According to HISS, an O vacancy with added H near the Al2O3/As-terminated In0.5Ga0.5As(001) interface (2.8 Å inside the amorphous Al2O3 layer from interface 1, the top As-terminated (001) In0.5Ga0.5As face) (remark: one site in one model; a metastable level in HSE06; includes a wider rearrangement of the stack; the same calculation in HSE06 missed its lab check) has a defect transition level (0/-1) above E_V of In0.5Ga0.5As of 0.33 eV.